Calculated properties

| Crystal | System | Functional | Remark | log10 of the uptake rate ratio of Mo(110) to Si₃N₄ at 150 °C |
|---|---|---|---|---|
| adsorbate-free Mo(110) against non-crystalline Si₃N₄ with 4.3 NH₂ and 4.3 NH per square nanometre | initial uptake of Mo(CO)6 after the inhibitor butylamine (100 Pa; a layer with a one-molecule gap in each cell wherever it stays), p_precursor = 10 Pa | transition-state theory on r2SCAN+rVV10 (no better than guessing on published processes) | this method missed its lab check on sticking probabilities; first steps on ideal surfaces, not a film's selectivity; one patch of a glass that a learned potential made; the slab has a lower form; this approach missed its lab check on selectivity; uptake on Si3N4 may be too low | -7.1 |